Crystal  Symmetry  Method  Result
monoclinic RuEuCa2O6  Pc, #7  r²SCAN  field gradient Vzz (Ru) -1.89 ×10²¹ V/m²; field gradient's asymmetry (Ru) 0.75; quadrupole coupling size (Ru) 21.1 MHz; highest NQR line (Ru) 5.81 MHz
monoclinic GaFe2BiO6  C2/c, #15  r²SCAN+U  field gradient Vzz (Bi) 31.1 ×10²¹ V/m²; field gradient's asymmetry (Bi) 0.10; quadrupole coupling size (Bi) 317 MHz; highest NQR line (Bi) 52.8 MHz; field gradient Vzz (Fe) 2.59 ×10²¹ V/m²; field gradient's asymmetry (Fe) 0.58